Calculated properties

Formula  Symmetry  Case  Theory  Remark  Result
Sr₂AlBiO₆  P4/mmm  -  GGA-PBEsol  -  lowest optical phonon at the zone centre (negative if imaginary) -153.4 cm⁻¹
Fe₂Co₂PdNi₃  Pmm2  -  PET-OMat-S (machine-learned potential)  -  lowest optical phonon at the zone centre (negative if imaginary) 135.3 cm⁻¹
Mg₃Hg₂ZnS₆  P3m1  -  PET-OMAD-S (machine-learned potential)  -  lowest optical phonon at the zone centre (negative if imaginary) 18.91 cm⁻¹
Hf₃NbO₈  P4/mmm  -  MACE-MPA-0 (machine-learned potential)  -  lowest optical phonon at the zone centre (negative if imaginary) -185.5 cm⁻¹
Cd₃HgS₂Se₂  Pm  -  Stillinger-Weber (force field)  -  lowest optical phonon at the zone centre (negative if imaginary) 67.77 cm⁻¹
CdZn₃S₃Se  P3m1  -  PET-OMat-S (machine-learned potential)  -  lowest optical phonon at the zone centre (negative if imaginary) 40.03 cm⁻¹
SbGa₂PAs₂  Imm2  -  PET-OMat-S (machine-learned potential)  -  lowest optical phonon at the zone centre (negative if imaginary) 55.93 cm⁻¹
antimony telluride  R3̄m  -1% isotropic strain within the (0001) plane  PBE+D3(BJ)  -  lowest optical phonon at the zone centre (negative if imaginary) 52.09 cm⁻¹
YLu₃Ni₄Sb₄  P4̄3m  pressurized to 6 GPa  r2SCAN meta-GGA  -  lowest optical phonon at the zone centre (negative if imaginary) 91.10 cm⁻¹
TlNbSi₂  P6₃mc  -  PET-MAD-S 1.6 (machine-learned potential)  -  lowest optical phonon at the zone centre (negative if imaginary) -49.86 cm⁻¹
dihafnium nitride  P4₂/mnm  (001) in-plane biaxial strain of +3.6%, no out-of-plane cell relaxation  SevenNet-l3i5 (machine-learned potential)  -  lowest optical phonon at the zone centre (negative if imaginary) 30.05 cm⁻¹
Mg2ZrSnO6  P4/mmm  -  WC  -  lowest optical phonon at the zone centre (negative if imaginary) -257.5 cm⁻¹
CrReO₆  P4mm  -  PET-OMat-S (machine-learned potential)  doubtful: it relaxed to a cell whose proportions differ from the given one's by over 8%  lowest optical phonon at the zone centre (negative if imaginary) -137.2 cm⁻¹
PNbS₄  I4̄  -1% isotropic strain within the (001) plane  GGA-PBEsol  -  lowest optical phonon at the zone centre (negative if imaginary) 99.38 cm⁻¹
Zn2SeTe  P3m1  -  PET-OMat-S+D3(BJ) (machine-learned potential)  -  lowest optical phonon at the zone centre (negative if imaginary) 37.49 cm⁻¹
Mn₃Co₃Pt₂  P4mm  -  PET-OMat-S (machine-learned potential)  not the ground state  lowest optical phonon at the zone centre (negative if imaginary) 90.31 cm⁻¹
LaAgZnAs₂  P3m1  +5.4% shear, axes [11̄00] and [0001]  GGA-PBE  -  lowest optical phonon at the zone centre (negative if imaginary) 62.38 cm⁻¹
HfTiN₂  P3m1  -  MACE-MPA-0 (machine-learned potential)  -  lowest optical phonon at the zone centre (negative if imaginary) 66.35 cm⁻¹
wurtzite SiGe  P63mc  -  GFN1-xTB (tight binding)  -  lowest optical phonon at the zone centre (negative if imaginary) 62.06 cm⁻¹
HfSe  P6̄m2  -  GGA-PBEsol  -  lowest optical phonon at the zone centre (negative if imaginary) 213.8 cm⁻¹
GeSi₃O₈  Immm  -1.5% isotropic strain within the (010) plane  PET-OMat-S (machine-learned potential)  -  lowest optical phonon at the zone centre (negative if imaginary) 175.1 cm⁻¹
β-Sn  I41/amd  -1% biaxial strain in the (001) plane  PET-MAD-S 1.6 (machine-learned potential)  -  lowest optical phonon at the zone centre (negative if imaginary) 39.59 cm⁻¹
PbBe₂Ge₂  P4/nmm  -  PET-MAD-S 1.6 (machine-learned potential)  -  lowest optical phonon at the zone centre (negative if imaginary) -47.18 cm⁻¹
GaAlO3  R-3c  -  GGA-PBEsol  -  lowest optical phonon at the zone centre (negative if imaginary) -173.7 cm⁻¹; mean electronic relative permittivity 4.046; long-wavelength refractive index (mean over directions) 2.011; birefringence (extraordinary less ordinary index) -0.032